Simulation summary

With r2SCAN, we obtain for TaZr$_{3}$N$_{2}$ (Cmcm) a states at the Fermi level per eV per atom of its element (Zr 4d) of 0.45, a states at the Fermi level per eV per atom of its element (Ta 5d) of 0.51 and a states at the Fermi level per eV per atom of its element (N 2p) of 0.087. Calculations on Pt$_{4}$Pd$_{5}$Ge$_{4}$ (I4/m) with r2SCAN yield a unscreened plasma energy of free electrons of 3.91 eV, a least unscreened plasma energy over polarisations of 3.28 eV, a lowest plasmon of 16.48 eV, a plasmonic quality −ε1/ε2 at 633 nm of 0.15, a sunlight absorbed by an opaque piece of 40 % and a daylight through a 10 nm film of 26 %. Calculations on C$_{10}$H$_{11}$NO$_{4}$S (P-1) with r2SCAN + spin-orbit coupling yield a valence spin splitting of 0.00 meV, a valence spin splitting coefficient α of 0.00 eV Å, a conduction spin splitting of 0.00 meV and a conduction spin splitting coefficient α of 0.00 eV Å. With r2SCAN+rVV10 shifted to the HSE06 gap, we obtain for CdBiO$_{2}$At (P2$_{1}$/m) a refractive index at 589 nm (along b) of 2.49, a refractive index at 589 nm (at 44° from c) of 2.57 and a refractive index at 589 nm (at 36° from a) of 2.68. With r2SCAN, we obtain for Pt$_{2}$PdY$_{3}$ (Cmmm) a theoretical band gap with spin-orbit coupling of 0.00 eV. With r2SCAN+rVV10, we obtain for the 193Ir Mössbauer spectrum of IrAgBr$_{6}$ (C2/m) an isomer shift against Ir metal (Ir) of -1.47 mm/s. With r2SCAN, we obtain for In$_{2}$Ni$_{4}$Mg$_{3}$ (P-3m1) an absorption of a small sphere in water (400 to 700 nm) of 18 μm²/μm³ and an absorption of a small sphere in water (700 to 1350 nm) of 8.1 μm²/μm³. With HSE06, we obtain for CuCaP$_{2}$O$_{7}$ (P-1) a theoretical least direct gap of 4.27 eV. Calculations on C$_{6}$H$_{8}$AgBF$_{4}$N$_{4}$ (P-1) with r2SCAN+rVV10 yield an electron density of states mass of 4.1 m_e, an effective density of conduction states at 300 K of 2.1e+20 per cm³, a distance to the next conduction band of 0.25 eV, a hole mass of 2.6 m_e, a hole density of states mass of 4.2 m_e and an effective density of valence states at 300 K of 2.2e+20 per cm³. Calculations on neodymium iron garnet (Fe$_{5}$Nd$_{3}$O$_{12}$) with r2SCAN+U (remark: 4f levels left out) yield an energy above hull of 3 meV/atom, a density of 5.94 g/cm³ and a net moment without 4f moments of 5 μB per formula unit. With r2SCAN, we obtain for MnTiSb (P4/nmm) a bulk modulus of 87 GPa. With r2SCAN+U, we obtain for MnTlNa$_{2}$F$_{8}$ (C2/m) a formation energy of -2.63 eV/atom. With r2SCAN+rVV10, we obtain for KCdBr2Cl (P21/m) an energy above hull of 40 meV/atom, a cohesive energy of 2.84 eV/atom and a density of 3.88 g/cm³. Calculations on ordered Hf$_{0.5}$Zr$_{1.5}$GeC (P3m1) with r2SCAN yield a states at the Fermi level of 0.38 per eV per atom. With r2SCAN, we obtain for Bi$_{2}$IrZr$_{4}$ (I4/mcm) an interband ε2 (3 eV) of 14 and an interband ε2 (5 eV) of 14. Calculations on ZnY$_{8}$Te$_{4}$S$_{3}$ (R-3m) with r2SCAN+rVV10 yield a mean interband ε2 from 800 to 2500 nm of 20.